Q: What does r2SCAN+rVV10//rev-vdW-DF2 give for the reaction CH3OH* → CH2OH* + H* on Ru(0001) precovered with 5.9 O per nm² (1.02 nm² cell) (remark: the same calculation in rev-vdW-DF2 missed its lab check on clean surfaces' barriers; the barrier may be too high, as the path starts above the reactants' lowest state; any barrier to entering the layer is left out)?
A: The transition-state energy referenced to the vapor-phase reactant is -0.12 eV.

Task: estimate the RPBE//rev-vdW-DF2 result for CH₃CH₂I* → CH₂CH₂I* + H* on Mo(110) precovered with 5.3 Br/nm² (1.12 nm² cell) (remark: the layer rearranges into a higher form than its reference, and a lower one may exist; any barrier to entering the layer is left out; the saddle is mainly another motion than the bond's breaking; further bonds break past the saddle; the top lies below the separated reactants or products).
Answer: transition-state energy referenced to the vapor-phase reactant 0.62 eV

Q: What does r2SCAN+rVV10//rev-vdW-DF2 give for CH₃CH₂I* → C₂H₅* + I* on Ir(111) already carrying 7.8 × 10¹⁴ CO/cm² (1.03 nm² cell) (remark: the same calculation in rev-vdW-DF2 missed its lab check on clean surfaces' barriers; the barrier may be too high, as the path starts above the reactants' lowest state; the layer rearranges into a higher form than its reference, and a lower one may exist; any barrier to entering the layer is left out; further bonds break past the saddle)?
A: The transition-state energy referenced to the vapor-phase reactant is -0.30 eV.

Task: estimate the r2SCAN+rVV10//rev-vdW-DF2 result for the reaction AlH(CH3)2* → Al(CH3)2* + H* on Al/Ni-terminated NiAl(110) precovered with 22.4 Ni per nm² (0.94 nm² cell) (remark: the same calculation in rev-vdW-DF2 missed its lab check on clean surfaces' barriers; may include the slab's own magnetism).
Answer: transition-state energy referenced to the vapor-phase reactant -3.02 eV and ΔΔE_TS (covered − clean, each vs. gas phase) -0.98 eV

Task: estimate the rev-vdW-DF2 result for the surface reaction Nb(CH₃)₃Cl₂(a) → Nb(CH₂)(CH₃)₂Cl₂(a) + H(a) on the Si termination of NbSi₂(101̄2) in the presence of 13.7 preadsorbed Si atoms per nm² (1.53 nm² cell) (remark: this method missed its lab check on clean surfaces' barriers; the layer has a lower arrangement that the search missed).
Answer: transition-state energy referenced to the vapor-phase reactant 0.43 eV

Task: estimate the RPBE//rev-vdW-DF2 result for H loss from adsorbed SiH₃N(CH₃)₂ to give SiH₂N(CH₃)₂* and H* on the Co/Si termination of CoSi(100) after preadsorption of 8.5 Cl atoms nm⁻² (1.17 nm² cell) (remark: the surface itself rearranges; the layer rearranges into a higher form than its reference, and a lower one may exist; any barrier to entering the layer is left out).
Answer: transition-state energy referenced to the vapor-phase reactant 1.81 eV

Q: What does rev-vdW-DF2 give for the reaction H2O2* → OOH* + H* on Rh(111) precovered with 1.9 (MeCp) per nm² (1.57 nm² cell) (remark: this method missed its lab check on clean surfaces' barriers; any barrier to entering the layer is left out)?
A: The transition-state energy referenced to the vapor-phase reactant is -0.23 eV.

Task: estimate the r2SCAN+rVV10//rev-vdW-DF2 result for the reaction SiHCl3* → SiHCl2* + Cl* on Si-terminated Mo3Si(110) precovered with 14.8 F per nm² (1.35 nm² cell) (remark: the same calculation in rev-vdW-DF2 missed its lab check on clean surfaces' barriers; the layer has a lower arrangement that the search missed; the barrier may be too high, as the path starts above the reactants' lowest state; the surface itself rearranges; counts from the reactant's rearranged layer; the top may be too high, as its layer is in a higher form than the reactant's; may include a further rebuilding of the surface; a lower path may have been missed).
Answer: transition-state energy referenced to the vapor-phase reactant 3.00 eV

Q: What does optB88-vdW//rev-vdW-DF2 give for the reaction Co(acac)2* → Co(CH3C(O)CHC(CH2)O)(acac)* + H* on Si-terminated CoSi2(111) precovered with 2.7 acac per nm² (1.49 nm² cell, acac: acetylacetonate) (remark: the same calculation in rev-vdW-DF2 missed its lab check on clean surfaces' barriers; the barrier may be far too high, as the path may not begin at the reactant's lowest pose; the surface itself rearranges; the layer rearranges into a higher form than its reference, and a lower one may exist; the search may have missed a lower arrangement of the layer)?
A: The transition-state energy referenced to the vapor-phase reactant is 0.69 eV.

Q: What does RPBE//rev-vdW-DF2 give for the reaction H2* → 2 H* on Si-terminated TaSi2(10-12) precovered with 15.7 H per nm² (1.53 nm² cell) (remark: the layer has a lower arrangement that the search missed; the surface itself rearranges; counts from the reactant's rearranged layer; the search may have missed a lower arrangement of the layer; DFT didn't follow the whole path)?
A: The transition-state energy referenced to the vapor-phase reactant is 1.19 eV.

Task: estimate the RPBE//rev-vdW-DF2 result for SiH₂I₂* → SiHI₂* + H* on the Si-terminated tetragonal MoSi₂(112) surface with 4.0 N(CH₃)₂/nm² preadsorbed (1.24 nm² cell).
Answer: transition-state energy referenced to the vapor-phase reactant 2.24 eV

Q: What does RPBE//rev-vdW-DF2 give for the reaction Al(CH₃)₃* → Al(CH₃)₂* + CH₃* on Al/Rh-terminated RhAl(110) precovered with 11.9 F per nm² (1.01 nm² cell) (remark: the layer has a lower arrangement that the search missed; the saddle has no imaginary mode on a rigid slab; the surface itself rearranges; counts from the reactant's rearranged layer; may include a further rebuilding of the surface)?
A: The transition-state energy referenced to the vapor-phase reactant is -0.25 eV.